formula & case & functional & remark & stored energy of the relaxed damage [eV] \\
\hline
hafnium oxide (HfO$_2$) & O knock-on, monoclinic baddeleyite structure, axes a < b < c, β = 99°, bonded to 4 Hf, 192-atom cell at 0 K, kicked about 3° off [-100], 43° from pointing at a bonded neighbour, on a line that passes 1.2 Å from the O atom 2.2 Å ahead, one trajectory after a recoil of 20.6 eV & RPBE on r²SCAN geometries & not checked against measurements & 5.07 \\